Computed values

According to scalar-relativistic ωB97M-V, the isolated neutral Nb–Tl diatomic system (head-on impact, CM-frame energies, lowest electronic state obtained) (remark: not checked against measurements) has a distance of closest approach (at 300 eV) of 0.986 Å, a distance of closest approach (at 1000 eV) of 0.739 Å and a distance of closest approach (at 3000 eV) of 0.538 Å.
At the scalar-relativistic LDA level, the isolated neutral Sb–W diatomic system (head-on impact, CM-frame energies, lowest electronic state obtained) (remark: not checked against measurements) shows a distance of closest approach (at 300 eV) of 0.989 Å, a distance of closest approach (at 1000 eV) of 0.743 Å and a distance of closest approach (at 3000 eV) of 0.548 Å.